ScInGaAlO6 (space group R3), +3% biaxial strain in the (0001) plane
functional: PET-OMAD-S (machine-learned potential)
ΔE vs. the undeformed cell: 23.22 meV per atom
average in-plane stress (tensile positive): 11.60 GPa

chalcopyrite AlCuTe<sub>2</sub>, -1.2% [110] uniaxial strain
functional: SevenNet-l3i5 (machine-learned potential)
ΔE vs. the undeformed cell: 0.755 meV per atom
tension-positive uniaxial stress: -0.722 GPa

cubic BaZrO3 (space group Pm-3m), +3% biaxial strain in the (001) plane
functional: RPBE
ΔE vs. the undeformed cell: 23.25 meV per atom
average in-plane stress (tensile positive): 7.661 GPa

InN<sub>2</sub>Sc (space group R-3m), +2% isotropic strain within the (0001) plane
functional: PET-OMAD-S (machine-learned potential)
ΔE vs. the undeformed cell: 11.79 meV per atom
average in-plane stress (tensile positive): 7.852 GPa

HgSe<sub>2</sub>Zn (space group R3m), -1% isotropic strain within the (0001) plane
functional: PET-OMat-S (machine-learned potential)
ΔE vs. the undeformed cell: 1.504 meV per atom
average in-plane stress (tensile positive): -0.893 GPa

LaLuO<sub>3</sub> (space group P3m1), -0.75% [11-20] uniaxial strain
functional: DFT (PBEsol)
ΔE vs. the undeformed cell: 0.031 meV per atom
tension-positive uniaxial stress: -0.109 GPa

NaI (space group Fm-3m), +2.4% biaxial strain in the (110) plane
functional: DFT (PBEsol)
ΔE vs. the undeformed cell: 2.685 meV per atom
average in-plane stress (tensile positive): 0.692 GPa

LiCo2S2O2 (space group Cm), +1.6% biaxial strain in the (001) plane
functional: DFT (PBEsol)
ΔE vs. the undeformed cell: 2.532 meV per atom
average in-plane stress (tensile positive): 2.407 GPa

orthorhombic LaO<sub>3</sub>V, +1% isotropic strain within the (001) plane
functional: SevenNet-0 (machine-learned potential)
ΔE vs. the undeformed cell: 1.123 meV per atom
average in-plane stress (tensile positive): 1.444 GPa

NbSi<sub>4</sub>TiV<sub>2</sub> (space group Pmmm), +2% (010) biaxial strain, out-of-plane dimension fixed
functional: DFT (PBEsol)
remark: doubtful
ΔE vs. the undeformed cell: 14.83 meV per atom

MoW<sub>3</sub> (space group P2/m), +0.75% [100] uniaxial strain
functional: EAM (force field)
ΔE vs. the undeformed cell: 1.029 meV per atom
tension-positive uniaxial stress: 2.742 GPa

rock-salt CrN (space group Fm-3m), -3% [111] uniaxial strain
functional: SevenNet-0 (machine-learned potential)
remark: not the ground state
ΔE vs. the undeformed cell: -2.056 meV per atom
tension-positive uniaxial stress: 2.398 GPa

NbO<sub>8</sub>TiV<sub>2</sub> (space group Pmmm), uniaxial ε_[100] = +1.6%, ε<sub>⊥</sub> = 0
functional: SevenNet-l3i5 (machine-learned potential)
ΔE vs. the undeformed cell: 3.244 meV per atom
tension-positive uniaxial stress: 5.829 GPa

half-Heusler HfNiSn (space group F-43m), -3% uniaxial strain along [111]
functional: PET-MAD-S 1.6 (machine-learned potential)
ΔE vs. the undeformed cell: 10.10 meV per atom
tension-positive uniaxial stress: -5.896 GPa

Ag<sub>3</sub>Au (space group Pmmn), +1.2% [010] uniaxial strain
functional: EAM (force field)
ΔE vs. the undeformed cell: 0.992 meV per atom
tension-positive uniaxial stress: 1.554 GPa

GeSi<sub>5</sub> (space group Pmma), uniaxial ε_[010] = -2.4%, ε<sub>⊥</sub> = 0
functional: GFN1-xTB (tight binding)
ΔE vs. the undeformed cell: 6.282 meV per atom
tension-positive uniaxial stress: -3.838 GPa

GeN<sub>2</sub>Sn (space group Ima2), -2.25% (001) biaxial strain, out-of-plane dimension fixed
functional: PET-OMAD-S (machine-learned potential)
ΔE vs. the undeformed cell: 12.28 meV per atom
average in-plane stress (tensile positive): -6.665 GPa

GeRu (space group Pm-3m), -2.4% [001] uniaxial strain
functional: DFT-LDA
ΔE vs. the undeformed cell: 9.995 meV per atom
tension-positive uniaxial stress: -10.09 GPa

HfMoN<sub>2</sub> (space group P-3m1), -0.8% isotropic strain within the (11-20) plane
functional: SevenNet-l3i5 (machine-learned potential)
ΔE vs. the undeformed cell: 2.136 meV per atom
average in-plane stress (tensile positive): -3.774 GPa

α-ClCs (space group Pm-3m), -1.5% isotropic strain within the (001) plane
functional: DFT (PBE)
ΔE vs. the undeformed cell: 1.949 meV per atom
average in-plane stress (tensile positive): -0.566 GPa

Ag<sub>5</sub>AsInO<sub>6</sub> (space group P312), +1.5% (0001) biaxial strain, out-of-plane dimension fixed
functional: SevenNet-0 (machine-learned potential)
ΔE vs. the undeformed cell: 4.644 meV per atom
average in-plane stress (tensile positive): 3.390 GPa

cubic double perovskite Ba<sub>2</sub>NbO<sub>6</sub>Y, uniaxial ε_[111] = +1.5%, ε<sub>⊥</sub> = 0
functional: PET-OMat-S+D3(BJ) (machine-learned potential)
ΔE vs. the undeformed cell: 2.431 meV per atom
tension-positive uniaxial stress: 3.301 GPa

Ba<sub>2</sub>O<sub>6</sub>SnTi (space group Pmm2), +2.4% (100) biaxial strain, out-of-plane dimension fixed
functional: rigid-ion Morse (force field)
remark: doubtful
ΔE vs. the undeformed cell: 16.14 meV per atom
average in-plane stress (tensile positive): 7.498 GPa

BiSbSeTe<sub>2</sub> (space group R3m), +3.6% isotropic strain within the (0001) plane
functional: PET-OMat-S+D3(BJ) (machine-learned potential)
ΔE vs. the undeformed cell: 16.56 meV per atom
average in-plane stress (tensile positive): 2.149 GPa